Compound; System; Method; Remark; Result
a-SiO2 slab with 4.1 surface OH per nm²; "reaction [C4H9O3P]H* + MoO2Cl2 → [C4H9O3P]MoO2Cl* + HCl at a full inhibitor layer of butylphosphonic acid (bound by BuPO3H2 + OH* → PC4H10O3* + H2O; 3.4 per nm²), less one molecule per cell,, slab cell with a surface area of 1.45 nm²"; optB88-vdW//r²SCAN+rVV10; "not checked against measurements; a chelated product may be lower; one patch of a glass that a learned potential made; the slab has a lower form"; "ΔE_rxn (separated reactants → adsorbed products) -0.81 eV; ΔE, separated reactants → separated products -0.23 eV"
NH2NH* → NHNH* + H* on Rh(211); -; RPBE//rev-vdW-DF2; not checked against measurements; reaction energy E_rxn, non-interacting separate adsorbates 0.01 eV
Nb(CH3O)4* dissociation to Nb(CH3O)3* + CH3O* on NbSi2(10-12)-Si; -; r²SCAN+rVV10//rev-vdW-DF2; this method puts whole depositions too far uphill; reaction energy E_rxn, non-interacting separate adsorbates -0.45 eV
reaction SiHN(CH3)2* → SiN(CH3)2* + H* on Si-terminated ZrSi2(021) (axes c < a < b); -; optB88-vdW//rev-vdW-DF2; not checked against measurements; reaction energy E_rxn, non-interacting separate adsorbates -0.59 eV
carbon-depositing step CCCCC* → CCCC* + C* on the (110) face of molybdenum; -; optB88-vdW//rev-vdW-DF2; not checked against measurements; reaction energy E_rxn, non-interacting separate adsorbates -0.70 eV
reaction N2* → 2 N* on Hf/N-terminated HfN(100); -; optB88-vdW//rev-vdW-DF2; "not checked against measurements; the program warned about an electronic state"; reaction energy E_rxn, non-interacting separate adsorbates 1.13 eV
the reaction SiFI* → SiI* + F* on Si-terminated IrSi(011) (axes b < a < c); -; RPBE//rev-vdW-DF2; "not checked against measurements; an adsorbate has partly split"; reaction energy E_rxn, non-interacting separate adsorbates 0.12 eV
stepped silicon (001)-(2×1) surface, rebonded SB edge structure, all other surface sites capped by H; "reaction GeCl2(g) → GeCl2* (addition to dangling bonds; the Ge atom bridges the two sites) at the two atoms of the upper terrace's last dimer (bare Si and bare Si), lateral cell area of 4.73 nm²"; RPBE//r²SCAN+rVV10; not checked against measurements; E(product) − E(separated reactants) -1.15 eV
the reaction CH2C(C)CH2* → CH2C(C)CH* + H* on Al-terminated RuAl(100); -; rev-vdW-DF2; not checked against measurements; reaction energy E_rxn, non-interacting separate adsorbates 1.47 eV
surface decomposition of CNH* to CN* + H* on the Si termination of tetragonal-phase MoSi2(112); -; optB88-vdW//rev-vdW-DF2; not checked against measurements; reaction energy E_rxn, non-interacting separate adsorbates -0.27 eV
a-HfO2 slab with 6.7 surface OH per nm²; reaction OH* + BuPO3H2 → O2P(OH)Bu* + H2O (BuPO3H2 = butylphosphonic acid), slab cell with a surface area of 1.19 nm²; r²SCAN+rVV10; "not checked against measurements; one patch of a glass that a learned potential made"; "ΔE_rxn (separated reactants → adsorbed products) -2.21 eV; ΔE, separated reactants → separated products -1.65 eV; reaction energy for desorption of the gaseous product 0.55 eV"
reaction Ru(dmbd)* → Ru* + dmbd* on Ru(10-15); dmbd: 2,3-dimethylbutadiene; optB88-vdW//rev-vdW-DF2; this method puts whole depositions too far uphill; reaction energy E_rxn, non-interacting separate adsorbates -0.23 eV
amorphous MoO3 slab with a surface OH density of 4.1 per nm², modeling the native oxide on molybdenum; reaction O-H* + HfCp(OMe)3 → O-Hf(OMe)3* + CpH (HfCp(OMe)3 = (cyclopentadienyl)trimethoxohafnium), slab cell with a surface area of 1.46 nm²; r²SCAN+rVV10; "not checked against measurements; one patch of a glass that a learned potential made"; "ΔE_rxn (separated reactants → adsorbed products) -1.42 eV; ΔE, separated reactants → separated products -1.12 eV; reaction energy for desorption of the gaseous product 0.31 eV"
cleavage of adsorbed TiNF into adsorbed TiF and one N adatom on the (N,Ti)-terminated (100) face of TiN; -; r²SCAN+rVV10//rev-vdW-DF2; this method puts whole depositions too far uphill; reaction energy E_rxn, non-interacting separate adsorbates 3.15 eV
SiH2CH3* fragmentation step giving CH3* + SiH2* on an Ni(111) slab; -; RPBE//rev-vdW-DF2; not checked against measurements; reaction energy E_rxn, non-interacting separate adsorbates 0.75 eV
the reaction CH2NH* → CH2N* + H* on Si-terminated PtSi(011) (axes b < a < c); -; r²SCAN+rVV10//rev-vdW-DF2; not checked against measurements; reaction energy E_rxn, non-interacting separate adsorbates 0.21 eV